DFT results

amorphous SiO2 with 4.1 OH/nm², reaction O-H* + Hf(MeCp)2Me2 → O-Hf(MeCp)2Me* + CH4 (Hf(MeCp)2Me2 = dimethylbis(methylcyclopentadienyl)hafnium) at a full inhibitor layer of acetic acid (bound by AcOH + OH* → C2H3O2* + H2O; 3.4 per nm²), 1.45 nm² surface unit cell by HSE06-D3(BJ)//r2SCAN+rVV10 (remark: not checked against measurements; one patch of a glass that a learned potential made; the slab has a lower form) => transition-state energy referenced to the reactants at infinite separation 0.86 eV, energy barrier with respect to the adsorbed state 1.81 eV, shift of the transition-state energy by the inhibitor, inhibited less uninhibited surface, each at its best site 1.45 eV, reaction energy to the fully separated products, referenced to the separated reactants -0.93 eV
an isolated pair of neutral Sc and Cr atoms, lowest electronic state found, relative to the separate atoms by scalar-relativistic ωB97M-V (remark: not checked against measurements) => pair interaction energy at an interatomic distance of 0.5 Å 968.0 eV, pair interaction energy at an interatomic distance of 0.6 Å 533.1 eV, pair interaction energy at an interatomic distance of 0.7 Å 287.7 eV, pair interaction energy at an interatomic distance of 0.8 Å 165.5 eV, pair interaction energy at an interatomic distance of 0.9 Å 101.1 eV, pair interaction energy at an interatomic distance of 1 Å 61.53 eV
Si(001) 2×1 surface without co-adsorbates, reaction F* + H* → HF(g) (recombinative desorption) at neighbouring atoms of two dimers in one row (Si-F and Si-H), surface cell area 2.36 nm² by rev-vdW-DF2//r2SCAN+rVV10 (remark: r2SCAN+rVV10 missed its lab check on barriers) => activation energy 2.45 eV, reverse barrier from the adsorbed products 0.07 eV, overall activation energy, largest rise from any state to a later one, with desorption included 2.52 eV
O-deficient site (V_O) with added H close to the a-Al2O3/a-InGaZnO4 interface, at a depth of 0.2 Å in amorphous InGaZnO4 from interface 1 by TASK (remark: one site in one model; one charge is only metastable; the glass itself may hold the carrier; the passivant doesn't stay bonded at the defect; its depth differs with its charge; the same calculation in HSE06 missed its lab check) => E_t − E_v (+3/+2), a-InGaZnO4 2.85 eV
a free-standing (110) film of 6 cation layers cut from tetragonal (P42/nmc) HfO2, indexed on a 3.6 × 3.6 × 5.2 Å cell, with 2 HCl taken up on each face per 26 Å² cell by LDA on r2SCAN+rVV10 geometries (remark: not checked against measurements; it may have no barrier to the lower form; sensitive to the arrangement of H; only metastable) => absolute value of the vacuum-level discontinuity across the film 0.01 eV
the aqueous cleavage of the Si-O bond of SiH(OH)2-OSiH3 (a cluster model of hydrogen silsesquioxane) by HF with H3O⁺, 3 further explicit waters, etchant at 1 mol/L, its parts already together, associative path by DLPNO-CCSD(T)/CBS//B3LYP-D4 plus ωB97M-V/SMD solvation (remark: this method missed its lab check; the change with temperature is unreliable) => log10 of the Eyring rate constant per bond (s⁻¹) at 80 °C and 1 M preassociated etchant 1.8
CH3C(C)CHCC(ads) on O-precovered Ru(0001) with an O areal density of 11.8 × 10^14 cm⁻², 1.02 nm² surface supercell by rev-vdW-DF2 => closest C(ads)–Ru(surf) contact 2.01 angstrom, d_max(C-C) within the adsorbate 1.48 angstrom
Si0.5Ge0.5(100) 2×1 with a single H bonded to each dimer atom, etch step (*Ge)2(*SiH)GeH + HF(g) + H2O(g) → (*Ge)2(*SiH)GeF + H2(g) + H2O(g) (HF replacing H, with H2O as the proton's relay), surface unit cell of 1.22 nm² by ωB97M-V//r2SCAN+rVV10 with a CCSD(T) cluster correction (remark: not checked against measurements; one random arrangement of the alloy) => coadsorption energy of the two molecules before reaction (negative = bound) -0.67 eV, energy of the separated products relative to the separated reactants -0.21 eV, ΔE from separated reactants to adsorbed products, prior to desorption -0.73 eV, ΔE_des for both gaseous products 0.52 eV